Compound	Functional	Remark	Energy with respect to the bulk monoclinic (P21/c) phase [meV per cation]
bulk non-polar orthorhombic (Pbcn) Hf0.5Zr0.5O2	one-shot HSE06 on r2SCAN+rVV10 orbitals and geometries	not checked against measurements	82.6